Calculated properties

| compound | symmetry | experiment | theory | result |
|---|---|---|---|---|
| orthorhombic CsZnUS3 | Cmcm, #63 | - | r2SCAN+rVV10 | n(Cs 5p) per atom summed over filled states 6.0; occupied Cs 5p band centre relative to the VBM -10.19 eV; n(Zn 3d) per atom summed over filled states 10; occupied Zn 3d band centre relative to the VBM -8.81 eV; n(U 6d) per atom summed over filled states 2.1; n(U 5f) per atom summed over filled states 3.2 |
| tetragonal ordered Sr0.75Ca0.25S | P4/mmm, #123 | - | r2SCAN+rVV10 | stiffness matrix element C11 103 GPa; stiffness matrix element C12 45.5 GPa; stiffness matrix element C13 19.3 GPa; stiffness matrix element C33 130 GPa; stiffness matrix element C44 28.9 GPa; stiffness matrix element C66 55.1 GPa |
| Hg3MnO2F6 | P-3m1 | - | r2SCAN+U+rVV10 | magnitude of the O quadrupole coupling constant 6.50 MHz; highest NQR transition frequency for O 1.95 MHz; principal EFG component Vzz at the F site 14.0 ×10²¹ V/m²; F quadrupolar asymmetry parameter ηQ 0.21 |
| C10H7ClN4 | P-1 | - | r2SCAN+rVV10 | splitting of the top two valence bands 0.02 eV |
| LiCrS2 | P-3m1 | - | DFT (r2SCAN) | principal EFG component Vzz at the Li site -0.013 ×10²¹ V/m²; Li quadrupolar asymmetry parameter ηQ 0.01; magnitude of the Li quadrupole coupling constant 0.012 MHz; highest NQR transition frequency for Li 0.006 MHz; principal EFG component Vzz at the Cr site 0.34 ×10²¹ V/m²; Cr quadrupolar asymmetry parameter ηQ 0.40 |
| Pd2Ag3Au6 | C2/m | - | DFT (r2SCAN) | absorptive part of the interband relative permittivity at 3 eV 8.6; absorptive part of the interband relative permittivity at 5 eV 4.8 |
| orthorhombic La3As2Se | Immm, #71 | - | r2SCAN+rVV10 | principal EFG component Vzz at the As site 0.85 ×10²¹ V/m²; As quadrupolar asymmetry parameter ηQ 0.81; magnitude of the As quadrupole coupling constant 6.41 MHz; highest NQR transition frequency for As 3.54 MHz; principal EFG component Vzz at the Se site -1.21 ×10²¹ V/m²; Se quadrupolar asymmetry parameter ηQ 0.98 |
| tetragonal Mo2RuPd | I4/mmm, #139 | - | DFT (r2SCAN) | resistivity–mean free path product along the worst axis 10.6 ×10⁻¹⁶ Ω m² |
| monoclinic Rb2Pm2PaS6 | C2/m, #12 | - | r2SCAN+rVV10 | electron DOS effective mass 1.1 mₑ; effective density of states for electrons at room temperature 3e+19 cm⁻³; energy separation to the next conduction band of the same spin 0.07 eV; energy offset to the CBM of the other spin channel 0.08 eV; mh* 30 mₑ; valence band DOS mass 8.9 mₑ |
| tetragonal ADA (NH6AsO4) | - | density = 2.311 g/cm³ (298 K) | DFT (r2SCAN) | density 2.36 g cm⁻³ |
| Co2ZnIn5 | P42/m | - | DFT (r2SCAN) | DOS at EF 0.095 per eV per atom |
| tetragonal ScNi4Ge2 | P42/mnm, #136 | - | DFT (r2SCAN) | CIE L* 80; a* 3; yellowness (b*) 6; chroma C* 7 |